Simulation summary

CuNi$_{2}$Si$_{2}$ (space group C2/c, #15); r2SCAN meta-GGA; D$_{calc}$: 6.61 g/cm³; energy above the convex hull of competing phases: 20 meV per atom; crystal binding energy relative to isolated atoms: 4.87 eV atom⁻¹; DOS at the Fermi level: 0.36 per eV per atom
IrRuSe$_{4}$ (space group Pnma, #62); r2SCAN+rVV10; D$_{calc}$: 8.92 g/cm³; energy above the convex hull of competing phases: 11 meV per atom; crystal binding energy relative to isolated atoms: 4.65 eV atom⁻¹
ZrNbMoS5 (space group P1); r2SCAN+rVV10; D$_{calc}$: 4.89 g/cm³; energy above the convex hull of competing phases: 14 meV per atom; crystal binding energy relative to isolated atoms: 5.65 eV atom⁻¹
ScAg3GaBi3 (space group Pm); r2SCAN+rVV10; D$_{calc}$: 9.22 g/cm³; energy above the convex hull of competing phases: 73 meV per atom; crystal binding energy relative to isolated atoms: 3.21 eV atom⁻¹; DOS at the Fermi level: 0.26 per eV per atom
Ti2OsO6 (space group P21/c); r2SCAN+U; D$_{calc}$: 6.66 g/cm³
Zr2Re (space group Cmcm), no spin; r2SCAN meta-GGA; D$_{calc}$: 10.33 g/cm³; crystal binding energy relative to isolated atoms: 6.51 eV atom⁻¹; DOS at the Fermi level: 0.611 per eV per atom
ZnIn2SiN4 (space group Pna21); r2SCAN meta-GGA; D$_{calc}$: 6.21 g/cm³; energy above the convex hull of competing phases: 30 meV per atom; crystal binding energy relative to isolated atoms: 4.27 eV atom⁻¹
Zr$_{2}$HfN$_{4}$ (space group Pnma, #62); r2SCAN meta-GGA; D$_{calc}$: 8.00 g/cm³; energy above the convex hull of competing phases: 4 meV per atom; crystal binding energy relative to isolated atoms: 7.10 eV atom⁻¹
Ag$_{3}$LaSb$_{2}$ (space group I4/mmm, #139); r2SCAN+rVV10; D$_{calc}$: 8.39 g/cm³; energy above the convex hull of competing phases: 39 meV per atom; crystal binding energy relative to isolated atoms: 3.76 eV atom⁻¹; DOS at the Fermi level: 0.38 per eV per atom
Nb$_{3}$Ti$_{2}$C (space group P$\bar{1}$, #2); r2SCAN meta-GGA; D$_{calc}$: 6.87 g/cm³; energy above the convex hull of competing phases: 24 meV per atom; crystal binding energy relative to isolated atoms: 6.40 eV atom⁻¹; DOS at the Fermi level: 0.96 per eV per atom
Al$_{2}$FeSb$_{3}$ (space group P3m1, #156); r2SCAN meta-GGA; D$_{calc}$: 4.56 g/cm³; energy above the convex hull of competing phases: 206 meV per atom; crystal binding energy relative to isolated atoms: 3.23 eV atom⁻¹
Ru$_{2}$Li$_{2}$Ge$_{2}$B (space group Cmcm, #63); r2SCAN meta-GGA; D$_{calc}$: 6.93 g/cm³; energy above the convex hull of competing phases: 156 meV per atom; crystal binding energy relative to isolated atoms: 4.43 eV atom⁻¹; DOS at the Fermi level: 0.22 per eV per atom
ThPdBa$_{2}$O$_{6}$ (space group R$\bar{3}$, #148); r2SCAN meta-GGA; D$_{calc}$: 7.63 g/cm³; energy above the convex hull of competing phases: 16 meV per atom; crystal binding energy relative to isolated atoms: 5.76 eV atom⁻¹
HfZnN (space group P4/nmm, #129); r2SCAN meta-GGA; D$_{calc}$: 10.64 g/cm³; energy above the convex hull of competing phases: 245 meV per atom; crystal binding energy relative to isolated atoms: 5.24 eV atom⁻¹; DOS at the Fermi level: 0.33 per eV per atom
GaRuO4 (space group P-421m); r2SCAN meta-GGA; D$_{calc}$: 6.30 g/cm³; energy above the convex hull of competing phases: 6 meV per atom; crystal binding energy relative to isolated atoms: 4.88 eV atom⁻¹
NbIn$_{2}$O$_{3}$ (space group P1, #1); r2SCAN meta-GGA; D$_{calc}$: 6.20 g/cm³; energy above the convex hull of competing phases: 29 meV per atom; crystal binding energy relative to isolated atoms: 5.22 eV atom⁻¹; DOS at the Fermi level: 0.11 per eV per atom
Ba2CuSe3 (space group P4/nmm); HSE06 hybrid DFT; D$_{calc}$: 5.40 g/cm³
Al$_{3}$Cd$_{2}$Ag$_{3}$O$_{8}$ (space group P$\bar{4}$, #81); r2SCAN meta-GGA; D$_{calc}$: 5.84 g/cm³; energy above the convex hull of competing phases: 112 meV per atom; crystal binding energy relative to isolated atoms: 4.60 eV atom⁻¹
TiGa$_{2}$O$_{4}$Se (space group Pba2, #32); r2SCAN+U+rVV10; D$_{calc}$: 5.18 g/cm³; energy above the convex hull of competing phases: 141 meV per atom
Ag$_{2}$NaF$_{6}$ (space group C2/c, #15); r2SCAN meta-GGA; D$_{calc}$: 4.62 g/cm³; energy above the convex hull of competing phases: 65 meV per atom; crystal binding energy relative to isolated atoms: 2.98 eV atom⁻¹
LiMn2 (space group I4/mmm); r2SCAN meta-GGA; D$_{calc}$: 4.28 g/cm³; energy above the convex hull of competing phases: 103 meV per atom; crystal binding energy relative to isolated atoms: 2.58 eV atom⁻¹; DOS at the Fermi level: 0.27 per eV per atom
V$_{2}$ZrO$_{6}$ (space group Cm, #8); r2SCAN+U; D$_{calc}$: 4.72 g/cm³; energy above the convex hull of competing phases: 63 meV per atom
Si8C7ONH (space group P3m1); r2SCAN meta-GGA; D$_{calc}$: 3.01 g/cm³; crystal binding energy relative to isolated atoms: 6.16 eV atom⁻¹
Na4RuO4 (space group I4/m); r2SCAN meta-GGA; D$_{calc}$: 3.63 g/cm³; energy above the convex hull of competing phases: 45 meV per atom; crystal binding energy relative to isolated atoms: 3.89 eV atom⁻¹
BaTi3N4 (space group P4/nmm); r2SCAN meta-GGA; D$_{calc}$: 5.37 g/cm³; energy above the convex hull of competing phases: 139 meV per atom; crystal binding energy relative to isolated atoms: 6.00 eV atom⁻¹; DOS at the Fermi level: 0.37 per eV per atom
RuBaI$_{6}$ (space group P$\bar{1}$, #2); r2SCAN meta-GGA; D$_{calc}$: 4.77 g/cm³; energy above the convex hull of competing phases: 37 meV per atom; crystal binding energy relative to isolated atoms: 2.81 eV atom⁻¹
Ga$_{3}$NiLa$_{4}$ (space group Pmm2, #25); r2SCAN meta-GGA; D$_{calc}$: 6.46 g/cm³; energy above the convex hull of competing phases: 40 meV per atom; crystal binding energy relative to isolated atoms: 4.17 eV atom⁻¹; DOS at the Fermi level: 0.87 per eV per atom
WMg$_{3}$P$_{4}$ (space group Pca2$_{1}$, #29); r2SCAN+rVV10; D$_{calc}$: 4.55 g/cm³; crystal binding energy relative to isolated atoms: 4.02 eV atom⁻¹
Rh5Pt (space group Cmmm); r2SCAN meta-GGA; D$_{calc}$: 14.05 g/cm³; energy above the convex hull of competing phases: 0 meV per atom; crystal binding energy relative to isolated atoms: 5.50 eV atom⁻¹; DOS at the Fermi level: 1.35 per eV per atom
Mg$_{2}$Y$_{2}$BaC$_{3}$ (space group P2$_{1}$/m, #11); r2SCAN meta-GGA; D$_{calc}$: 3.80 g/cm³; energy above the convex hull of competing phases: 62 meV per atom; crystal binding energy relative to isolated atoms: 4.83 eV atom⁻¹; DOS at the Fermi level: 0.35 per eV per atom
Sc3InSe6 (space group I41/amd); r2SCAN+rVV10; D$_{calc}$: 4.64 g/cm³; energy above the convex hull of competing phases: 23 meV per atom; crystal binding energy relative to isolated atoms: 4.78 eV atom⁻¹
Cu7In6TiO14 (space group R-3); r2SCAN meta-GGA; D$_{calc}$: 6.20 g/cm³; energy above the convex hull of competing phases: 80 meV per atom; crystal binding energy relative to isolated atoms: 4.51 eV atom⁻¹; DOS at the Fermi level: 0.15 per eV per atom